At the r2SCAN+rVV10 level, glassy Sn-Zn-Zr-Hf-O (cation ratio Sn:Zn:Zr:Hf = 33:30:23:14) (remark: a learned potential made the glass) shows a mass density ρm of 6.446 g/cm^3, an E-modulus of 122 GPa, an average number of nearest neighbors per cation of 5.56, an avg. bond length of 2.068 Å and an E_form of -2.49 eV per atom.